RPBE run on diffusion of the interstitial F along the coherent interface of C54 TiSi2(001) with O-terminated α-quartz SiO2(0001), matched at 1:1 surface cells, rotated by 0.1°, SiO2 strained by -2.9% and -3.4%, with a the shortest axis and c the longest (remark: the same calculation in r2SCAN missed its lab check; an idealized interface; some host atoms leave their sites in the lowest form) finished: defect formation energy at the boundary minus that of the same defect in bulk TiSi₂ = -3.68 eV
r2SCAN run on (101) twin-boundary diffusion of interstitial B in C54 TiSi₂, with a the shortest axis and c the longest (remark: not checked against measurements) finished: defect formation energy at the boundary minus that of the same defect in bulk TiSi₂ = 0.22 eV
r2SCAN run on diffusion of the Si self-interstitial along the coincidence interface of C54 TiSi2(001) with N-terminated TiN(111), matched at 7:19 surface cells, rotated by 4.2°, TiN strained by -3.1% and -3.6%, with a the shortest axis and c the longest (remark: this method missed its lab check; an idealized interface) finished: defect formation energy at the boundary minus that of the same defect in bulk TiSi₂ = -2.02 eV
RPBE run on diffusion of the pair of substitutional C and a vacancy on Si sites along the coincidence interface of C54 TiSi2(001) with Si-terminated 3C-SiC(111), matched at 3:7 surface cells, rotated by 10.7°, SiC strained by 1.6% and 1%, with a the shortest axis and c the longest (remark: the same calculation in r2SCAN missed its lab check; an idealized interface) finished: defect formation energy at the boundary minus that of the same defect in bulk TiSi₂ = -2.95 eV